Calculated properties

At the r2SCAN level, CaTa2O4 (Pbcm, orthorhombic) shows a bulk modulus of 168 GPa. According to isotropic Eliashberg theory in r2SCAN, Y6Al2C (Fm-3m, cubic) (spin-orbit: if heavy) has a superconducting temperature by isotropic Eliashberg theory of 0.6 K. According to r2SCAN, PtO (platinum(II) oxide) (P4_2/mmc, tetragonal) has a density of 13.50 g/cm³, an energy above competing phases of 99 meV/atom and a states at Fermi level of 0.18 per eV per atom. As measured, it has a density of 14.1 g/cm³. At the perturbation theory (r2SCAN) level, Cu3ScSe3 (R-3, rhombohedral) (temperature: 300, bands: hse06, carriers: electrons, doping: 19) shows an electronic permittivity, as AMSET was given it of 12.0. According to the Bethe-Salpeter equation (on r2SCAN's bands), BeBCN3 (P1) has a binding energy of the lowest singlet exciton by the Bethe-Salpeter equation of 0.433 eV, a height of the first bright exciton above the lowest singlet of 0.000 meV, a separation of the lowest singlet from the first that isn't dark of 0.000 meV, a total oscillator strength of the first bright exciton of 3.14 per nm³, a best-polarised oscillator strength of the first bright exciton of 9.4 per nm³ and a height of the lowest singlet exciton above the lowest triplet of 111.7 meV. According to r2SCAN, La2Lu6Ga (I4/mmm, tetragonal) has a volume of 29 Å³/atom. According to r2SCANh, ZnTiO3 (zinc metatitanate) (P2_1/c, monoclinic) has a volume of 10 Å³/atom. According to r2SCAN, CaZr(AsO4)2 (I-4m2, tetragonal) has an electronic permittivity by r2SCAN of 3.63. At the r2SCAN level, KLiSi2 (I41/acd) shows a formation energy of -0.1 eV/atom. At the r2SCAN+U level, Mn2TiO6 (C2/m) shows a largest atomic moment of 2.66 μB, a magnetisation of 0.00 T and a lead of parallel spins over the best other order of -3 meV per magnetic atom. At the r2SCAN level, Al2GeTe (I-42d) shows an electronic permittivity by r2SCAN of 10.07. At the r2SCAN+D4 level, the (0001) surface plane of Bi2GeS4 (R-3m, rhombohedral) shows a surface energy of 0.1 J/m2. According to r2SCAN, the (100) surface plane of Mo2TcSi (P4_2/mmc, tetragonal) has a surface energy of 2.5 J/m2. According to r2SCAN+rVV10, harmonic, NaCuIn2Te4 (I-42m, tetragonal) (element: Cu) has a lowest optical phonon at Γ (negative if imaginary) by r2SCAN of 34 cm⁻¹, a highest phonon at Γ without the LO shift by r2SCAN of 209 cm⁻¹, a lowest phonon among the waves that double the cell (negative if imaginary) by r2SCAN of 26 cm⁻¹, a most imaginary phonon (negative, or 0 if there is none) by r2SCAN of 0 cm⁻¹, a top of the phonon spectrum by r2SCAN of 212 cm⁻¹ and a mean phonon frequency by r2SCAN of 116 cm⁻¹. At the r2SCAN level, TiGeF6 (R3) shows a volume of 16 Å³/atom. According to r2SCANh, Ca5Ge4Te9 (P-3m1, trigonal) has a theoretical band gap of 2.2 eV. At the Meep, on r2SCAN level, Hf2TiPt3Zn3 (Cmcm, orthorhombic) shows a contrast of the mask's dense lines of 94.1 % and a mask's difference in best focus between two pitches of 6.6 nm. At the r2SCAN+rVV10 level, the (101) surface plane of NaLiTe (P4/nmm, tetragonal) shows a surface energy of 0.3 J/m2. According to r2SCAN, the (110) surface plane of KHg2F5 (P2_1/c, monoclinic) has a surface energy of 0.4 J/m2. According to r2SCAN+rVV10, RuSb2As2 (P2_1/c, monoclinic) has a volume of 22 Å³/atom. According to r2SCAN+rVV10 with independent particles and HSE06's gap, at 589 nm, MgH2Te2 (P-3m1, trigonal) has a birefringence at 589 nm, if that lies below the direct gap of 0.035 and a refractive index at 589 nm, if that lies below the direct gap of 2.42. According to r2SCAN, CaY3O2N2 (P4/mmm, tetragonal) has a volume of 14 Å³/atom. According to r2SCAN+rVV10, the (0001) surface plane of Cs2NaNi3RhTe6 (R-3m, rhombohedral) (treated as non-magnetic) has an ionization energy of 2.4 eV. At the r2SCAN+U with the gap of HSE06, with independent particles level, ordered W0.5Mo0.5O3 (P-1, triclinic) (gap: HSE06, wavelength: 248, period: 100, width: 27, height: 150) shows a film's refractive index n at 248 nm of 2.81 and a film's extinction coefficient k at 248 nm of 1.56.